Calculated properties

| crystal | space group | case | lab value | functional | remark | result |
|---|---|---|---|---|---|---|
| SnVSSe3 | Cm | - | - | PET-OMat-S (machine-learned potential) | doubtful: it includes the strain energy of another functional's geometry | enthalpy of formation -0.4 eV/atom |
| LuOF | R-3m | (0001) facet, t_film = 18.6 Å | - | PBEsol+D3(BJ) | - | CBM depth below vacuum 1.8 eV |
| ScBi2FeO6 | R3 | Cd substituting for Fe, 1 in 4 | - | PBE | - | unit cell dimension a 5.746 Å; c-axis lattice parameter 14.49 Å; avg. dopant–NN distance (6 neighbors) 2.306 Å; volumetric strain based on volume per atom 1.736 % |
| Sc2InN3 | Immm | (001) facet, t_film = 9.6 Å | - | PBEsol | - | CBM depth below vacuum 3.1 eV |
| InAlGa2Y2N6 | P1 | - | - | HSE06 | - | theoretical widest DOS gap near the Fermi level EF 3.238 eV; theoretical ε(lowest unoccupied) − ε(highest occupied) 3.238 eV |
| YIr2Si2 | I4/mmm | neutral N interstitial, 25-atom cell | - | LDA | - | D(E) averaged from about 0.4 eV below to about 0.4 eV above EF 0.267 states/eV per atom |
| Cd3SeTe2 | Imm2 | (100) facet, t_film = 9.0 Å | - | PBEsol | - | IP 5.4 eV |
| Sr3As4 | Fdd2 | (010) facet, t_film = 13.3 Å | - | HSE06@PBE | - | IP 3.7 eV |
| Mo2TiHfSi4 | C2/m | - | - | PET-OMat-S (machine-learned potential) | - | enthalpy of formation -0.4 eV/atom |
| Sn3CdO4 | - | aluminum substitutional on tin (Al_Sn) (site 1 of 2) in a sheet, 8.33% Al doping | - | r²SCAN | doubtful: the average over energy may be far from the value at the Fermi level itself, and can even change the other way | D(E) averaged from about 0.4 eV below to about 0.4 eV above EF 0.120 states/eV per atom |
| Mo7CrN8 | Cm | C substituting for N (site 5 of 6), 1 in 16 | - | PBE | - | substitution energy E_sub 0.7 eV |
| WMoS2Te2 | P-6m2 | neutral S vacancy, 24-atom cell | - | PBE | doubtful | total magnetic moment per cell 0.248 μB; maximum site-projected spin moment 0.062 μB |
| h-ScN | - | - | ScN (Fm-3m): formation enthalpy = -67.5 kcal/mol | LAK | doubtful: it includes the strain energy of another functional's geometry | enthalpy of formation -2.0 eV/atom |
| MoSnS4 | P-6m2 | neutral sulfur monovacancy (V_S) (next to 3 Mo), biaxial ε∥ = +2.4% on (0001), 24 atoms/cell | - | HSE06 | doubtful: the moment doesn't fit the electron count, so bands are partly filled on this k-mesh | theoretical ε(lowest unoccupied) − ε(highest occupied) 0.000 eV; total magnetic moment per cell 2.5 μB; maximum site-projected spin moment 0.996 μB |
| ordered Ge0.5Sn0.5O2 | Cmmm | (100) facet, t_film = 9.8 Å | - | LDA | - | surface energy σ 1.5 J m⁻² |
| Ti2SrBaO6 | P4mm | hafnium substitutional on titanium (Hf_Ti) (6-fold site), 1/6 substitution | Ba0.5Sr0.5TiO3 (alloy, Pm-3m): optical gap = 3.05 eV (film, spin-coated at 5500 rpm on Si(100), annealed 850 C, reflectance Tauc plot) | PBE | - | theoretical widest DOS gap near the Fermi level EF 1.879 eV; theoretical ε(lowest unoccupied) − ε(highest occupied) 1.879 eV |